Simulation summary

crystal  case  functional  remark  result
a-In-Zn-O (cation ratio In:Zn = 1:1)  O atom (bonded to 3 In and 1 Zn; 3.29 Å from the defect) at an O vacancy (charge +2; the missing O was bonded to 1 In and 3 Zn; nearest metals Zn at 2.3 Å, Zn at 2.3 Å, Zn at 2.5 Å, In at 2.5 Å and Zn at 3.0 Å)  HSE06 on r²SCAN geometries  such values missed their lab check; a learned potential made the glass  quadrupole coupling C_Q of ¹⁷O 2.39 MHz
CH3N(CH3)CHCH(CH3)O adsorbed on NiSi(111) exposing both Ni and Si atoms  -  r²SCAN+rVV10//rev-vdW-DF2  the same calculation in rev-vdW-DF2 missed its lab check  formation energy (against CH4(g), H2O(g), NH3(g) and H2(g)) 3.00 eV